Calculated properties

Ta$_{2}$W$_{2}$CN (space group P2/m)
functional: r2SCAN
mean bond length at the W site for 3-fold coordination: 2.161 Å

WSTe, sheet, two layers, parallel, S over Te
functional: HSE06
remark: doubtful
valence band maximum below the vacuum level: 3.4 eV